DFT-PBEsol run on UIr2Ge2 (100) in P4/nmm, #129, 8.3 Å film (remark: not the ground state) finished: workfunction = 4.32 eV
DFT-PBEsol run on ScPt2Zn in P4/mmm, #123 finished: average volume per atom = 15.6 Å³ per atom
DFT-PBEsol run on V2CrCo in P4/mmm, #123 finished: v_t (polycrystal) = 3.256 km/s, Θ_D (elastic) = 479.9 K
hybrid DFT (HSE06) run on LaGaSe2 in Pmc2_1, #26 finished: average volume per atom = 24.8 Å³ per atom
optB88-vdW run on Cd2HgTe3 in P-4m2, #115, neutral Te antisite on the Hg site (Te_Hg), 24-atom cell, from the pure elements (remark: doubtful: it includes the strain energy of another functional's geometry) finished: formation energy = 1.55 eV
DFT (r2SCAN) run on Pt2Ge in I4/mmm, #139, substitutional Sb impurity at the Ge site (Sb_Ge), 1 in 8 finished: ΔE_sub = 0.60 eV
hybrid DFT (HSE06) run on HfTiAsP (11-20) in P-3m1, #164, 3.6 Å film finished: calculated band gap = 0.00 eV
hybrid DFT (HSE06) run on L21 GdPd2In finished: near-Fermi-level density of states (DOS, window half-width ≈ 0.2 eV) = 0.461 states/eV per atom, spin polarisation near the Fermi level = -5.07 %, highest spin magnetic moment among all atomic sites = 7.116 Bohr magnetons
DFT-PBEsol run on InGa4Al3As8 in Pm, Hg substituting for Al (site 1 of 3), 1 in 6 finished: ΔE_sub = 1.67 eV
DFT (r2SCAN) run on Sn2Si3C4Ge in Imm2 finished: average volume per atom = 14.2 Å³ per atom
DFT-PBEsol run on Ru3Rh3Co in R3m, #160, substitutional Cu impurity at the Ru site (Cu_Ru) (site 3 of 3), 16.7% Cu finished: unit-cell edge length a = 2.651 Å, lattice parameter c = 44.85 Å, average distance from the dopant site to its 12 nearest neighbors = 2.638 Å, volumetric strain based on volume per atom = -0.766 %
r2SCAN+rVV10 run on Ti3Pt2NiGe3 (11-20) in P3m1, #156, 6.2 Å film finished: surface energy γ = 2.40 J/m2
DFT (LDA) run on GeSi3 (100) in Pmmn, #59, 11.7 Å film, hydrogen-capped finished: EA = 3.79 eV
DFT-PBEsol run on Sc3IrRh2Sn3 in P-62m, #189 finished: elastic modulus C33 = 125.4 GPa, elastic modulus C44 = 59.73 GPa, Hill-averaged Poisson ratio = 0.348, polycrystalline longitudinal elastic wave velocity v_l = 4.630 km/s, v_t (polycrystal) = 2.235 km/s, Θ_D (elastic) = 282.5 K
hybrid DFT (HSE06) run on LaInZnTe3 in P21/m (remark: doubtful: it includes the strain energy of another functional's geometry) finished: enthalpy of formation = -0.97 eV atom⁻¹
MVS run on Sr2Pd3Ge in R-3m, #166, neutral Ge antisite on the Pd site (Ge_Pd), 24-atom cell finished: near-Fermi-level density of states (DOS, window half-width ≈ 0.4 eV) = 0.394 states/eV per atom